First-principles data

N substituting for P (site 1 of 2) in In6P2As3Sb in P3m1 (1 in 6) was studied in r2SCAN-L, where its density of states N(E) averaged over approximately EF ± 0.4 eV equals 0.440 states/eV per atom.